DFT results

1. hydroxylated (-111) surface of monoclinic HfO2 with 2.3 terminal OH/nm² and 2.3 bridging OH/nm², band of the skeletal bend at CH bonded to two C (mixed with the C-C stretch of CH bonded to two C; C-N stretch of NH bonded to C and Hf; the highest in wavenumber of 3 such; one mode per cell) at the reacting site after the step OH* + aniline → NHPh* + H2O, computational cell 1.3 nm² in area: rev-vdW-DF2 (remark: such values missed their lab check in r2SCAN+rVV10; the product may have lower forms) harmonic wavenumber 828 cm-1
2. α-cristobalite SiO2(101) with a single-silanol density of 4.9 nm⁻², band of the antisymmetric C-H stretch of CH2 bonded to two C (one mode per cell) at the reacting site after the step Ru(chd)(CO)3 → Ru(chd)(CO)2* + CO (chd = 1,3-cyclohexadiene), computational cell 1.6 nm² in area: DFT (PBEsol) (remark: the product may have lower forms) mean length of the stretching bonds 1.104 Å